Within DFT-LDA, a Cd substitutional on Li (site 2 of 5) in CuLi₅Cl₆ (space group P3m1, trigonal) (1 in 15) (remark: doubtful) is found to have a net magnetic moment of the simulation cell (spin only) of 0.000 μB and a largest single-site spin moment (m_max) of 0.000 μB.
Within PW91, In substituting for Si (site 1 of 2) in Sn2GeSi3N8 (space group C2) (1 in 6) is found to have a net magnetic moment of the simulation cell (spin only) of 1 μB and a largest single-site spin moment (m_max) of 0.262 μB.
A neutral N vacancy (next to 3 Si) in Ge₃Si₃N₈ (space group P6̄, hexagonal) (28-atom cell) was studied in RPBE (remark: doubtful), where its net magnetic moment of the simulation cell (spin only) equals 0.998 μB.
An In substitutional on Sn (site 2 of 2) in Sn₂ZnCdO₆ (space group R3, rhombohedral) (1 in 8) was studied in GGA-PBE, where its net magnetic moment of the simulation cell (spin only) equals 0.999 μB and its largest single-site spin moment (m_max) equals 0.083 μB.